DFT results

Calculations on Cs₂SnBrI₃ (100) (Immm) (8.6-Å-thick slab) with rMS-RPBEl yield an E_vac − E_CBM of 2.97 eV.

Calculations on Li₃CuCl₄ (11-20) (R3m) (7.6-Å-thick slab) with PBEsol yield an E_vac − E_CBM of 2.49 eV.

With HSE06+D3, we obtain for a sheet of CdAt2 (R-3m) (1 layer) an E_vac − E_CBM of 3.54 eV.

With r²SCAN, we obtain for SrCa₂Te₃ (10-10) (P-3m1) (11.8-Å-thick slab) an E_vac − E_CBM of 2.78 eV.

With rVV10, we obtain for a freestanding sheet of HfPt₄S₄Se₆ (Cm) (number of layers: 2) (remark: doubtful) an E_vac − E_CBM of 5.11 eV.

With vdW-DF3-opt1, we obtain for CaBiO₂Cl (010) (P2₁/m) (6.1-Å-thick slab) an E_vac − E_CBM of 2.39 eV.

With HSE06, we obtain for the (010) surface of PbSbO2I (P21/m) (10.6 Å film) an E_vac − E_CBM of 2.75 eV.

With HSE06, we obtain for the (10-10) surface of CmCl3 (P63/m) (12.7 Å film) an E_vac − E_CBM of 3.15 eV.